Simulation summary

[HSE06 + Boltzmann transport with a constant mean free path] Rh₈Zn₅B₄ (#65), at the r2SCAN equilibrium geometry, lattice constants ordered c < a < b (remark: the same calculation in r2SCAN missed its lab check; so anisotropic that a polycrystal's value can lie far from the mean): apparent Hall density at T = 295 K based on the magnitude of the average R_H = 4.06 ×10²² cm⁻³, μ_H/λ at 295 K (mean free path λ in nm) = 0.845 cm2/V·s
[r2SCAN+rVV10] initially bare Ru(0001), after adsorbing 5.3 H per nm², 0.76 nm² cell: mean net atomic charge (Bader) before modification, surface Ru that gains 1 added H neighbors = -0.06 e, mean QTAIM (Bader) atomic charge of surface Ru in the modified surface, 1 added H attached = 0.04 e, mean Ru–Ru back-bond length before modification, for back bonds that stay intact, surface Ru bonded to 1 of the added H = 2.656 Å, mean Ru–Ru back-bond length after modification, intact back bonds of surface Ru bonded to 1 added H = 2.660 Å
[scalar-relativistic r2SCAN] isolated neutral B–Sr diatomic system, zero of energy at infinitely separated atoms, lowest electronic state obtained (remark: not checked against measurements): pair interaction energy at an interatomic distance of 1.5 Å = 5.473 eV, pair interaction energy at an interatomic distance of 1.6 Å = 3.641 eV, pair interaction energy at an interatomic distance of 1.8 Å = 1.249 eV, pair interaction energy at an interatomic distance of 2 Å = -0.412 eV, pair interaction energy at an interatomic distance of 2.2 Å = -1.217 eV
[scalar-relativistic CCSD(T)] isolated neutral Na–Fe diatomic system, zero of energy at infinitely separated atoms, lowest electronic state obtained (remark: not checked against measurements): pair interaction energy at an interatomic distance of 1.6 Å = 4.290 eV, pair interaction energy at an interatomic distance of 1.8 Å = 1.963 eV, pair interaction energy at an interatomic distance of 2 Å = 0.795 eV, pair interaction energy at an interatomic distance of 2.2 Å = 0.196 eV, pair interaction energy at an interatomic distance of 2.4 Å = -0.077 eV
[PBEsol on r2SCAN+rVV10 geometries] LaAlO₃ (perovskite), epitaxial (001) film, -1% in-plane biaxial strain, I4/mcm symmetry, axes a_pc ≤ b_pc (remark: not checked against measurements): average BEC of O along a = -2.43 e, mean O BEC along b = -2.43 e, average Born effective charge of O along the c axis = -2.50 e
[transition-state theory on rev-vdW-DF2//r2SCAN+rVV10] methyl-terminated amorphous SiO₂ with residual OH (2.8 Si-CH₃ and 1.4 OH per nm²), a model of SiOCH, reaction [C2H3O2]* + Ru(dmpd)2 → dmpd* + [C2H3O2]Ru(dmpd) (Ru(dmpd)2 = bis(2,4-dimethylpentadienyl)ruthenium) at a full inhibitor layer of acetic acid (bound by AcOH + OH* → C2H3O2* + H2O; 0.7 per nm²), 1.45 nm² surface unit cell, gas-phase pressure of 10 Pa (remark: not checked against measurements; a higher saddle may lie on the way; a spectator ligand has slipped on or left its metal; from a constrained structure, not a true saddle; one patch of a glass that a learned potential made; the slab may have a lower form; with estimated vibrations): common logarithm of the forward reaction rate coefficient (per second, from the adsorbed state) at 250 °C = -20.4
[transition-state theory on rev-vdW-DF2 on r2SCAN+rVV10 geometries] fluorosilicate glass (SiOF) with 7% F (modelled as Si36F8O68), one Ar atom (remark: not checked against measurements; the glass is a bond-switching model; uncertain by an order of magnitude or more; a real film may be far more permeable): 5-cell median of log₁₀ permeability at 200 °C in the dilute limit, with permeability in mol·m/(m²·s·Pa) = -22.1, 5-cell median of log₁₀ permeability at 400 °C in the dilute limit, with permeability in mol·m/(m²·s·Pa) = -19.6, 5-cell median of log₁₀ permeability at 900 °C in the dilute limit, with permeability in mol·m/(m²·s·Pa) = -17.2
[r²SCAN] interstitial H in amorphous In-Ga oxide (In:Ga = 1:2), charge +1, as a hydroxyl whose O is bonded to Ga at 1.93 Å, In at 2.41 Å, with the next O 2.54 Å from H (remark: a learned potential made the glass; this method's wavenumbers just missed their lab check): harmonic O–H stretch wavenumber = 3681 cm⁻¹, r(O–H) = 0.971 Å, Bader charge of H = 0.59 e
[r²SCAN] Mo₃Si (trimolybdenum silicide) (#223), O bound to the Mo vacancy, O coordinated by 1 Si and 2 Mo (remark: not checked against measurements): interstitial O–vacancy binding energy without zero-point correction (positive = attractive) = 2.12 eV, E_bind(O_i–vacancy) incl. ZPE (attraction positive) = 2.16 eV
[PBEsol] the Nb adatom on Si-terminated C40 NbSi2(10-11), top atoms shifted to the lowest form found in the cut's own cell (remark: the same calculation in r2SCAN missed its lab check on pure metals' adatoms; its lowest form is Nb on Si's site plus Si adatom; a lower path may exist; this form of the face wouldn't be stable in equilibrium): migration barrier along [010] = 1.44 eV, activation energy for diffusion along [010] (formation + migration), stoichiometric crystal at 300 °C = 2.49 eV, hopping barrier along [010] measured from the deepest metastable state on the hop path = 1.38 eV, TS energy along [010] relative to the unreconstructed defect = 1.25 eV, migration barrier perpendicular to [010] = 1.88 eV, total activation energy of diffusion (E_form + E_mig), direction perpendicular to [010], stoichiometric crystal at 300 °C = 2.93 eV
[r²SCAN] monoclinic (P21/c) ZrO2 with La on 6.25% of the cation sites and Nb on 6.25% of the cation sites, clamped to the polar phase's (001) plane at 0% biaxial strain, in its own lowest orientation, one quasi-random Zr28La2Nb2O64 cell (remark: not checked against measurements): mean static dielectric constant at fixed strain = 22.4, out-of-plane static dielectric constant (constant strain, long axis parallel to the film normal, twofold axis perpendicular to it) = 18.1, average high-frequency dielectric constant ε_∞ = 4.96, smallest principal component of the clamped static dielectric tensor = 17.8, intermediate principal static dielectric constant at constant strain = 24.3, ε_max^S (static, largest principal value) = 25.1
[RPBE//rev-vdW-DF2] MoSi₂(101̄1) surface reaction SiHBr₃* → SiBr₃* + H* (hexagonal crystal structure, Si-terminated slab) (remark: DFT didn't follow the whole path; the reactant is unbound in this method, so this means little): activation energy (E_a) relative to the adsorbed reactant state = 0.55 eV
[optB88-vdW//rev-vdW-DF2] bond scission of adsorbed MoOBr₃ that gives MoBr₃* and O* on molybdenum (110) (remark: the same calculation in rev-vdW-DF2 missed its lab check; a reactant or product has no intact minimum; further bonds break past the saddle): activation energy (E_a) relative to the adsorbed reactant state = 0.65 eV
[r2SCAN-D4/SMD//B3LYP-D4] bond-breaking attack by aqueous HF, with H₃O⁺ present, on the Y–O bond of the Y-silicate model cluster Y(OH)₂(H₂O)–OSi(OH)₃, route starting with metal binding of the new group, in 1 M pre-associated etchant with 3 extra explicit solvent waters (remark: this method missed its lab check; the metal has fewer neighbors than in many solids, so may react far more easily than its film; the metal may hold too few waters; ωB97M-V's barriers on metals are below measured ones; forms with a further bridge, which can be much lower, were left out): ΔG‡(25 °C, largest rise from reactants or any earlier minimum) = 45.9 kJ/mol, log10 of the Eyring rate constant per bond (s⁻¹) at 25 °C and 1 M preassociated etchant = 4.8
[optB88-vdW//rev-vdW-DF2] the reaction Al(CH3CH(CH3)O)I* → Al(CH3CH(CH3)O)* + I* on Al-terminated Al3Ti(110) (remark: this method puts whole depositions too far uphill): reaction energy with each species adsorbed separately = 0.80 eV
[LDA] antipolar orthorhombic Pbca ZrO₂ with a tin cation fraction of 37.5%, σ = 0, single SQS configuration, Zr₂₀Sn₁₂O₆₄ (remark: not checked against measurements; the monoclinic phase is strongly distorted): energy relative to the m-phase = 27.3 meV per formula unit
[r2SCAN+rVV10] otherwise clean Si(001)-2×1, reaction SiH3* → SiH2* + H* (decomposition of an adsorbed fragment; the group's H moves to a surface Si atom that is bonded to its site, and its Si atom bonds to a surface Si atom that is bonded to its site) at neighbouring atoms of two dimers in one row (Si-SiH3 and Si-H), 2.36 nm² cell (remark: a state with two lone dangling bonds may have a lower, spin-polarized form): zero-point vibrational energy (ZPVE) correction to the reaction energy = 0.00 eV
[HISS] wurtzite GaN (P63mc), Sc on Ga's site next to a vacancy of N, net spin 0 μB at charge +3 and 1 μB at charge +2, in a metastable form at charge +3 (remark: the pair isn't bound at some charges): mass-weighted displacement ΔQ between charge states +3 and +2 = 3.31 amu^½ Å, maximum atomic displacement between charge states +3 and +2 = 0.22 Å
[r²SCAN] InGaZnO₄:Al (R3m) at a doping concentration of 4.9×10²⁰ cm⁻³ (4% of In replaced), periodically doped crystal with unmixed Ga and Zn layers, dopants neutral, r2SCAN cell kept as before doping (remark: not checked against measurements): mean linear strain ε_lin if the fixed-cell constraint were released = -0.184 %, strain along the c axis if the cell were allowed to relax = -0.052 %, basal-plane strain upon cell relaxation = -0.250 %, ratio of linear lattice strain to dopant concentration, ε/N = -3.75 Å³, calculated band gap change due to dopant-induced lattice strain alone = 0.018 eV
[r²SCAN] an O vacancy near the interface of SiO2 on Si3N4, 1.4 Å into the amorphous SiO2 from interface 2, at a site bonded to 2 Si (remark: one site in one model; one charge is only metastable; the defect moves or rebonds away from this site; the same calculation in HSE06 missed its lab check): defect level (+2/0) above E_V of a-Si₃N₄ = -0.32 eV, defect level (+1/0) above E_V of a-Si₃N₄ = -0.61 eV
[r2SCAN+rVV10] hydroxylated monoclinic HfO₂(1̄11) with terminal and bridging OH densities of 2.3 and 2.3 nm⁻² respectively, band of the skeletal bend at Hf bonded to seven O (mixed with the skeletal bend at Mo bonded to Cl and four O; 3 modes per cell) at the reacting site after the step O-H* + MoO2Cl2 → O-MoO2Cl* + HCl, slab model with a cell area of 1.3 nm² (remark: the product may have lower forms; less sure, as it couples to atoms that were held): participation of the named motion in the band = 46 %
[HSE06-D3(BJ)//r2SCAN+rVV10] ZrF₄ bulk phase (C2/c), etch reaction ZrF4(s) + C2H6(g) → ZrF3(C2H5)(g) + HF(g) (remark: only r2SCAN+rVV10 has a lab check's verdict): energy change of the overall reaction per etched atom = 4.61 eV
[r2SCAN+rVV10] antipolar orthorhombic (Pbca) Hf0.5Zr0.5O2 with Sb on 12.5% of the cation sites and compensating vacancies on 3.12% of the O sites, stress-free, one quasi-random Hf14Zr14Sb4O62 cell (remark: not checked against measurements): energy difference from the polar Pca2_1 phase, E − E(Pca2_1) = 15.6 meV per formula unit
[r²SCAN] (La,Mo)-codoped HfO₂ in the non-polar Pbcn phase, with La on 6.25% and Mo on 3.12% of cation sites, σ = 0, single SQS configuration, Hf₂₉La₂MoO₆₄ (remark: not checked against measurements): energy difference from the polar Pca2_1 phase, E − E(Pca2_1) = 15.2 meV per formula unit